First-principles data

Within HISS, Au$_{3}$SeF$_{2}$ (Immm) is found to have a volume per atom of 18.4 Å³/atom.

Within r²SCAN+D3(BJ), ordered In$_{0.25}$Ga$_{0.5}$Al$_{0.25}$P$_{0.75}$Sb$_{0.25}$ (Cm) (remark: doubtful: it includes the strain energy of another functional's geometry) is found to have an enthalpy of mixing ΔH$_{mix}$ from the R3m end members In$_{3}$AlP$_{3}$Sb and Ga$_{3}$AlP$_{3}$Sb of 14.62 meV per atom.

NaCdP (F-43m) was studied in PET-MAD-S 1.6 (machine-learned potential) (remark: without LO-TO splitting), where its highest-frequency Γ mode without LO–TO splitting equals 253 cm-1.

MoP4 (C2/m) was studied in r2SCAN meta-GGA, where its density of states within about 0.2 eV of the Fermi energy equals 0.286 states/eV per atom, its direction-averaged Drude plasma frequency equals 2.842 eV and its ⟨ρλ⟩ (orientational average) equals 28.71 10⁻¹⁶ Ω m².

Within r2SCAN meta-GGA, BiAlO$_{3}$ (P4mm) (at a pressure of 20 GPa) is found to have a theoretical E$_{g}$ (direct) of 2.775 eV.

NaScO$_{2}$ (P6$_{3}$/mmc) was studied in DFT (PBEsol) (remark: without LO-TO splitting), where its highest-frequency Γ mode without LO–TO splitting equals 613 cm-1.

Ga$_{3}$P$_{2}$Bi (P3m1) was studied in DFT (PBEsol), where its volume per atom equals 23.6 Å³/atom.

Within r2SCAN meta-GGA, ordered BaAl$_{1.5}$Ga$_{0.5}$O$_{4}$ (P1) is found to have a mean Ga–neighbor distance (4 nearest neighbors) of 1.832 angstrom.

Within rVV10, BiGeSbSe$_{4}$ (R3m) is found to have a lowest Γ-point phonon frequency excluding acoustic modes (imaginary reported as negative) of 36.69 cm-1.

Within r2SCAN meta-GGA, CaLaPdGa (F-43m) is found to have a lowest Γ-point phonon frequency excluding acoustic modes (imaginary reported as negative) of 50.12 cm-1.

Within HSE06 hybrid DFT, TiPdNiSn (F-43m) is found to have a lowest Γ-point phonon frequency excluding acoustic modes (imaginary reported as negative) of 98.33 cm-1.

Fr$_{3}$CsBr$_{4}$I$_{4}$ (Amm2) was studied in PET-MAD-S 1.6 (machine-learned potential) (remark: without LO-TO splitting), where its highest-frequency Γ mode without LO–TO splitting equals 193 cm-1.